Calculated properties

r2SCAN run on Dy1 Ge1 Ir1 [Pnma] (remark: 4f moments left out) finished: total magnetic moment per atom = 0.00 μ_B/atom
r2SCAN run on (010) Ga1 S2 Y3 surface [Immm] finished: surface energy per unit area = 0.79 J/m²